Calculated properties

## In6N5P [P3m1], V_N^0 center (site 4 of 5), 36 atoms per supercell
GGA-PBEsol results
average displacement of first-nearest-neighbor atoms away from the defect site: -0.073 angstrom
maximum host-atom displacement: 0.108 angstrom

## AlAs6Ga5 [P3m1], V_As^0 center (site 3 of 6), 48 atoms per supercell
GGA-PBEsol results
average displacement of first-nearest-neighbor atoms away from the defect site: -0.219 angstrom
maximum host-atom displacement: 0.649 angstrom

## GaIn2Sb3 [P3m1], V_Ga^0 center, 24 atoms per supercell
GGA-PBEsol results
average displacement of first-nearest-neighbor atoms away from the defect site: -0.347 angstrom
maximum host-atom displacement: 0.915 angstrom

## CGeSi2 [P3m1], C_Si^0 center (3-fold site), 36 atoms per supercell
GGA-PBEsol results
average displacement of first-nearest-neighbor atoms away from the defect site: -0.279 angstrom
maximum host-atom displacement: 0.686 angstrom

## MoN4Nb3 [Pmm2], V_Nb^0 center (site 3 of 3), 32 atoms per supercell
GGA-PBEsol results
average displacement of first-nearest-neighbor atoms away from the defect site: 0.081 angstrom
maximum host-atom displacement: 0.089 angstrom

## O4SiSn [P-421m], Sn_Si^0 center, 24 atoms per supercell
LDA results
average displacement of first-nearest-neighbor atoms away from the defect site: 0.172 angstrom
maximum host-atom displacement: 0.216 angstrom

## Al3As5In2 [C2], V_As^0 center (site 3 of 3), 40 atoms per supercell
GGA-PBE results
average displacement of first-nearest-neighbor atoms away from the defect site: -0.178 angstrom
maximum host-atom displacement: 1.012 angstrom

## AlGa3S6 [Cm], V_Ga^0 center (site 3 of 3), 30 atoms per supercell
GGA-PBE results
average displacement of first-nearest-neighbor atoms away from the defect site: -0.100 angstrom
maximum host-atom displacement: 0.994 angstrom

## SiGe7 [Pmm2], neutral Ge vacancy (site 2 of 5), 32-atom cell
GGA-PBE results
average displacement of first-nearest-neighbor atoms away from the defect site: -0.232 angstrom
maximum host-atom displacement: 0.266 angstrom

## spinel dizinc stannate, V_Zn^0 center, 28 atoms per supercell
r²SCAN results
average displacement of first-nearest-neighbor atoms away from the defect site: 0.165 angstrom
maximum host-atom displacement: 0.249 angstrom

## pyrite-type palladium diselenide, V_Se^0 center, 24 atoms per supercell
GGA-PBEsol results
average displacement of first-nearest-neighbor atoms away from the defect site: -0.006 angstrom
maximum host-atom displacement: 0.213 angstrom

## CaMn2O12Si4 [C2], V_O^0 center (site 2 of 6), 38 atoms per supercell
r²SCAN results
average displacement of first-nearest-neighbor atoms away from the defect site: -0.217 angstrom
maximum host-atom displacement: 0.301 angstrom